First-principles data

Si(111), with one OH on each top Si atom, recoil ejection of Si(OH) from the surface, kick along the outward normal to the group Si(OH) as a whole, which has 3 Si-Si bonds to the surface and whose Si lies 2.15 Å below the highest atom, 1.15 nm² cell at 0 K, one trajectory after a recoil of 7.871 eV
functional: r²SCAN molecular dynamics
height gain of the Si(OH) after 8.8 fs: 0.500 Å
height gain of the Si(OH) after 19.3 fs: 1.03 Å
height gain of the Si(OH) after 31.3 fs: 1.50 Å
height gain of the Si(OH) after 47.8 fs: 2.01 Å
height gain of the Si(OH) after 67.3 fs: 2.52 Å
height gain of the Si(OH) after 88.3 fs: 3.00 Å

non-crystalline InGaZnO4, Zn atom (neighbours O at 1.91, 1.98, 1.98 and 2.09 Å; nearest metal Zn at 2.98 Å; 2.79 Å from the defect) at interstitial H (charge +1; as a hydroxyl; nearest metals In at 2.4 Å, In at 2.7 Å, Zn at 2.8 Å, Ga at 2.8 Å and In at 2.9 Å)
functional: LAK on r²SCAN geometries
remark: such values missed their lab check; a learned potential made the glass
⁶⁷Zn quadrupole coupling C_Q (eQV_zz/h): -25.0 MHz
η (EFG): 0.41